Computed values

When the neutral N self-interstitial in N₂SiTi₄ [Cmcm, #63] (42-atom cell) is calculated with BEEF-vdW, the DOS near EF (about ±0.4 eV) is 0.508 states/eV per atom.
When a neutral Zr vacancy (17-fold site) in CSn₃Zr₅ [P6₃/mcm, #193] (36-atom cell) is calculated with SOGGA11 (remark: doubtful: the average over energy may be far from the value at the Fermi level itself, and can even change the other way), the DOS near EF (about ±0.4 eV) is 0.578 states/eV per atom.
When a neutral Si vacancy in C₂SiTa [P-4m2, #115] (32-atom cell) is calculated with r2SCAN+SOC, the DOS near EF (about ±0.4 eV) is 0.301 states/eV per atom.
When a Pb-for-Ga substitution in Ag₃Au₃Ga [P6₃/m, #176] (1 in 4) is calculated with DFT (LDA), the DOS near EF (about ±0.4 eV) is 0.288 states/eV per atom.
We ran DFT-r2SCAN on a Cl-for-S substitution in FeRh₂S₄ [I4₁/amd, #141] (1 in 16) and found that its DOS near EF (about ±0.4 eV) is 0.579 states/eV per atom, its electron spin polarization in an energy window around EF is -11.20 %, its net spin magnetic moment per cell is 7.63 μ_B and its maximum spin magnetic moment on a single atom is 2.498 μ_B.
We ran BEEF-vdW on a Zn-for-Pd substitution (site 2 of 4) in Bi₂Pd₉Pt [P4/mmm, #123] (1 in 18) and found that its DOS near EF (about ±0.4 eV) is 0.786 states/eV per atom.
We ran DFT-r2SCAN on a neutral Hf vacancy in Hf₂N₄NbZr [P4/mmm, #123] (32-atom cell) and found that its DOS near EF (about ±0.4 eV) is 0.357 states/eV per atom.
We ran DFT-PBEsol on a neutral Si vacancy (site 1 of 6) in VMoPt4Si6 [Pm] (24-atom cell) and found that its DOS near EF (about ±0.4 eV) is 0.423 states/eV per atom.
When a Cu-for-Fe substitution in Fe₂Se₂Tl [I4/mmm, #139] (1 in 10) is calculated with DFT-r2SCAN (remark: doubtful: the cells may differ in a second way, such as a distortion that only some of them made, so their differences needn't come from the stated change), the DOS near EF (about ±0.4 eV) is 0.247 states/eV per atom and the electron spin polarization in an energy window around EF is -64.49 %.
We ran DFT-PBEsol on a Hg-for-In substitution in Ag₂InY₅ [I4/mcm, #140] (1 in 4) and found that its DOS near EF (about ±0.4 eV) is 1.246 states/eV per atom.
When Fe₅Si₃ [I4/mcm, #140] is calculated with DFT-r2SCAN, the DOS near EF (about ±0.4 eV) is 0.517 states/eV per atom, the electron spin polarization in an energy window around EF is -53.61 % and the maximum spin magnetic moment on a single atom is 2.205 μ_B. In the lab, Fe5Si3 (D8_8 (Mn5Si3 type), P63/mcm) shows an ordered moment of 1.05 μB (for Fe, 0 K, 4d site).
When an Ag-for-Pt substitution in PtSi₄Ti₂Zr [Pm, #6] (1 in 4) is calculated with r2SCAN-L, the DOS near EF (about ±0.4 eV) is 0.568 states/eV per atom.
When a Sn-for-Si substitution in NSiTi₂ [P6₃/mmc, #194] (1 in 8) is calculated with DFT-r2SCAN, the DOS near EF (about ±0.4 eV) is 0.442 states/eV per atom.
We ran SCAN on IrSc₆Te₂ [P-62m, #189] and found that its DOS near EF (about ±0.4 eV) is 0.977 states/eV per atom.
When a W-for-Ti substitution (7-fold site) in NiPdSi₄Ti₂ [Pm, #6] (1 in 8) is calculated with DFT-r2SCAN, the DOS near EF (about ±0.4 eV) is 0.414 states/eV per atom.
We ran DFT-PBEsol on a Cd-for-Au substitution in AuBa₂ [P-3m1, #164] (1 in 9) and found that its DOS near EF (about ±0.4 eV) is 0.861 states/eV per atom.
We ran optB86b-vdW on In₄MgSe₈Sn [R3m, #160] and found that its DOS near EF (about ±0.4 eV) is 0.226 states/eV per atom.
We ran DFT-r2SCAN on a Ge-for-C substitution (site 1 of 2) in C₃Hf₈N₄ [C2/m, #12] (1 in 6) and found that its DOS near EF (about ±0.4 eV) is 0.246 states/eV per atom.
We ran SCAN+rVV10 on a Nb-for-Hf substitution (site 1 of 2) in Hf₄Se₁₀Ta [P-1, #2] (1 in 8) and found that its DOS near EF (about ±0.4 eV) is 0.316 states/eV per atom.
When a Zn-for-Sn substitution in ordered Ti₂CGe₀.₅Sn₀.₅ [P-6m2, #187] (1 in 4) is calculated with r2SCAN+SOC, the DOS near EF (about ±0.4 eV) is 0.388 states/eV per atom.
We ran HSE12s on a Si-for-Cr substitution in cubic Laves phase Cr₂Ti (1 in 16) and found that its DOS near EF (about ±0.4 eV) is 0.595 states/eV per atom.
When a neutral Mo vacancy (next to 12 Al) in Al₉Mo₂Pt [R3, #146] (48-atom cell) is calculated with HISS, the DOS near EF (about ±0.4 eV) is 0.337 states/eV per atom.
We ran GFN1-xTB (tight binding) on AlC₂Ge₁₃ [Cm, #8] (close pair) and found that its DOS near EF (about ±0.4 eV) is 0.126 states/eV per atom.
We ran optB86b-vdW on a Br-for-S substitution (site 7 of 8) in HfNbS₈Sn₂ [P3m1, #156] (1 in 24) (remark: doubtful: the cells may differ in a second way, such as a distortion that only some of them made, so their differences needn't come from the stated change) and found that its DOS near EF (about ±0.4 eV) is 0.307 states/eV per atom.